DFT-PBEsol run on ordered Hg0.4Zn0.6S [Cm], v_S^0 (site 2 of 5), 30-atom cell finished: calculated largest gap near E_F = 0.594 eV, calculated HOMO-LUMO gap = 0.594 eV